Computed values

According to OFR2, the (101̄1) facet of Ni3Ti-type ZrPd₃ (9.7-Å-thick slab) has a work function of 4.11 eV.
At the DFT (r2SCAN) level, the (11-20) surface of W2RuIr4Cu (P3m1) (5.5 Å film) shows a work function of 4.70 eV.
According to DFT (r2SCAN), a substitutional Se impurity at the Sb site (Se_Sb) (site 3 of 3) in Ga₄AlAs₂Sb₃ (Cm) (1 out of 9) has a lattice constant a of 13.93 Å, a lattice constant b of 4.207 Å, a lattice constant c of 10.32 Å, a mean distance from the doped site to its 4 nearest neighbours of 2.596 Å and a change in volume per atom of -0.120 %.
According to DFT (r2SCAN), the (010) surface of SnTaNbO6 (Cm) (3.8 Å film) has an electron affinity of 3.33 eV.
At the HSE12s level, the (110) surface of RuPt5Pd4 (P4/mmm) (3.9 Å film) shows a calculated band gap of 0.00 eV.
At the DFT (r2SCAN) level, the (001) facet of YbNi₄As₂ (P4₂/mnm) (9.2-Å-thick slab) shows a mean distance to the nearest neighbour of 2.396 Å, a distance between the film's outermost nuclei of 7.657 Å and a shortest distance between two atoms of 2.263 Å.
According to hybrid DFT (HSE06), neutral Sc on the Cu site (Sc_Cu) in Sc₄ZrCu (P4/mmm) (24 atoms per supercell, pure elements as reference) (remark: doubtful: it includes the strain energy of another functional's geometry) has a defect formation energy of 2.05 eV.
According to DFT (PBEsol), a substitutional Ta impurity at the Hf site (Ta_Hf) in YAgHfS₄ (Imma) (25% Ta substitution) has a calculated gap between filled and empty levels of 0.000 eV and a calculated widest gap near the Fermi level of 0.326 eV.
At the HLE17 level, a (100)-oriented slab of Pt₂Al (~11 Å thick, outermost Pt replaced by Au) shows a density of states within about 0.2 eV of the Fermi level of 0.367 states/eV per atom.
According to hybrid DFT (HSE06), the (100) surface of YbMn2Ge2 (I4/mmm) (3.9 Å film) (remark: doubtful: it includes the strain energy of another functional's geometry) has a surface energy of 1.09 J/m2.
According to r2SCAN+rVV10, a substitutional Cu impurity at the Mn site (Cu_Mn) in Na₂MnGeO₄ (Pc) (1 out of 4) (remark: doubtful: it includes the strain energy of another functional's geometry) has a substitution energy of 3.13 eV.
According to DFT (r2SCAN), neutral Sb on the Pd site (Sb_Pd) (6-fold site) in BaPd₆Sb₄ (P6̄m2) (33 atoms/cell) (remark: doubtful: the result may have an error that comes from the set-up or the analysis) has a mean outward shift of the defect site's first shell of neighbours of 0.278 Å.
According to DFT (PBEsol), the (11-20) surface of ilmenite NiTiO3 (R-3) (5.0 Å film) (remark: not the ground state) has a largest spin moment on one atom of 1.520 μB.
At the hybrid DFT (HSE06) level, a (010)-oriented slab of Tl₂Se₅ (~12 Å thick, outermost Se replaced by Te) shows an ionization energy of 4.76 eV.
According to PBEsol+DMFT, HgRhF₆ (R3̄) has a largest lasting moment of a d shell in the paramagnet of 0.908 μB and a largest instantaneous moment of a d shell of 1.345 μB.
At the AM05 level, a substitutional Hf impurity at the Sb site (Hf_Sb) in SbFeO₂F₂ (C2/c) (1 out of 6) (remark: doubtful: it includes the strain energy of another functional's geometry) shows a substitution energy of -5.57 eV.